Computed values

Formula, System, Functional, Remark, Result
oxygen vacancy (V_O) in amorphous InGaZnO4 quenched at 270 K/ps, realization no. 6 of the 168-atom cell, r²SCAN + transition-state theory, a learned potential made the glass; not checked against measurements, log10 of the defect diffusion coefficient in cm²/s for charge state +2 at 100 °C -18.9; log10 of the defect diffusion coefficient in cm²/s for charge state +2 at 200 °C -14.9; log10 of the defect diffusion coefficient in cm²/s for charge state +2 at 300 °C -12.4; log10 of the defect diffusion coefficient in cm²/s for charge state +2 at 400 °C -10.7
O-vacancy defect in an a-Ga-Zn-O film composition of Ga:Zn = 1:2 (atomic), realization no. 3 of the 156-atom cell, HISS + transition-state theory with r²SCAN prefactors, a learned potential made the glass; not checked against measurements; corrected for the glass's own relaxation, "base-10 logarithm of the defect diffusivity in cm²/s at 100 °C, Fermi energy at the conduction band edge, with trapping at charge 0 -33.5; base-10 logarithm of the defect diffusivity in cm²/s at 200 °C, Fermi energy at the conduction band edge, with trapping at charge 0 -26.6; base-10 logarithm of the defect diffusivity in cm²/s at 300 °C, Fermi energy at the conduction band edge, with trapping at charge 0 -22.0; base-10 logarithm of the defect diffusivity in cm²/s at 400 °C, Fermi energy at the conduction band edge, with trapping at charge 0 -18.9"